CsO₈S₂Sc [P3̄m1] was studied in r²SCAN+D3(BJ)-ATM (remark: doubtful), where its electron effective mass m* equals 1.32 m_e.

Within r2SCAN, AgCdTiZn [P4mm] is found to have an average DOS within approximately ±0.2 eV of the Fermi level of 0.655 states/eV per atom, an average v_F of 4.317 10⁵ m/s, a Drude plasma energy ħω_p averaged over directions of 4.781 eV, an intraband plasma energy for polarisation parallel to the basal plane of 5.115 eV, a Drude plasma energy ħω_p along the c axis of 4.029 eV and a bulk resistivity × MFP, directional mean of 11.04 10⁻¹⁶ Ω m².

Within r²SCAN0, Bi₂GeSnTe₅ [R3m] (+2.4% [11̄00] uniaxial strain) is found to have a calculated bandgap of 0.76 eV.

stannite Cu2CdSnS4 [I-42m] was studied in LDA, where its cell volume per atom equals 20.1 Å^3/atom.